DFT results

Pb3SnS3Se(11-20) slab (R3m), t_film = 10.4 Å | HISS+SOC (remark: doubtful: it includes the strain energy of another functional's geometry) | surface energy 0.2 J/m^2
L12 Fe3Pt (Pm-3m), Ti dopant on a Fe site, 1-in-24 replacement | DFT-r2SCAN (remark: doubtful) | DOS within ~0.4 eV of EF 0.816 states/eV per atom | spin polarization P close to the Fermi level -69.82 % | net spin magnetization integrated over the cell 67.41 μ_B | largest atomic spin magnetic moment 2.996 μ_B
vanadium rhodium carbide V2RhC (P6_3/mmc), neutral Rh vacancy defect, 32 atoms/cell | DFT (LDA) | DOS within ~0.4 eV of EF 0.812 states/eV per atom
rubidium mercury bismuth bromide RbHgBiBr6 (P312) | DFT-r2SCAN | effective mass of electrons 0.84 m₀